Crystal & Symmetry & System & Method & Remark & Result & experimental value \\
\hline
V$_{3}$Cu & Cmmm & at 5 GPa & r²SCAN & - & lattice parameter along the a axis 3.058 Å; b-axis lattice constant 3.865 Å; lattice parameter c 8.418 Å; density 7.222 g/cm³; average nearest-neighbour interatomic distance 2.464 Å; minimum first-shell coordination distance d$_{min}$ of V 2.464 Å & - \\
YPd$_{2}$Cd & P6$_{3}$/mmc & at 9 GPa & CHGNet 0.3.0 (machine-learned potential) & - & mean atomic volume 19 A^3/atom & - \\
indium tantalate & Cmmm & +3% biaxial strain in the (001) plane & r²SCAN & - & strain energy E$_{s}$ 21.63 meV per atom; mean in-plane normal stress in the tension-positive convention 9.267 GPa & - \\
β-gallia & C2/m & -2.4% uniaxial strain along [100], other dimensions held & r²SCAN & - & calculated band gap E$_{g}$ 3.1 eV & unstrained Ga2O3 (C2/m): band gap = 4.8 eV (approximate) \\
PtPd$_{2}$Cd & P4/mmm & - & GGA-PBEsol & - & stiffness matrix element C13 175.2 GPa; stiffness matrix element C33 217.7 GPa; stiffness matrix element C44 82.14 GPa; Poisson's ratio ν$_{H}$ in the Hill approximation 0.382; longitudinal acoustic velocity (polycrystalline average) 4.247 km/s; isotropic aggregate V$_{S}$ 1.857 km/s & - \\
TiV$_{3}$C$_{2}$N$_{2}$ & I4/mmm & - & PET-MAD-S 1.6 (machine-learned potential) & - & mean atomic volume 9 A^3/atom & - \\
MgB$_{2}$GeN$_{4}$ & I$\bar{4}$2m & at 8 GPa & GLLB-SC & - & calculated E$_{g}$^dir 5.561 eV & - \\
Sr$_{2}$HfZrO$_{6}$ & Pm & - & SevenNet-0 (machine-learned potential) & - & mean atomic volume 19 A^3/atom & - \\
Sc$_{3}$PtGa$_{5}$ & P$\bar{6}$2m & - & GGA-PBEsol & - & lowest zone-center optical phonon frequency (negative if imaginary) 96.85 cm^-1; phonon-limited basal-plane resistivity at 300 K 32.06 μΩ cm; c-axis ρ$_{e}$-ph at 300 K 19.46 μΩ cm; λ$_{e}$-ph 0.159; electronic mean free path at T = 300 K 12.30 nm & - \\
SnGeAs$_{2}$Se$_{2}$ & Pnna & - & rVV10 & doubtful & m$_{h}$* (harmonic average over directions) 0.566 m_e & - \\
CaCd3ZnTe5 & R3m & - & r²SCAN & - & mean atomic volume 35 A^3/atom & - \\
ordered Cd$_{0.5}$Zn$_{0.5}$S & Pmn2$_{1}$ & on the lattice of HgZnS2 & HSE & - & calculated E$_{g}$^dir 2.485 eV & - \\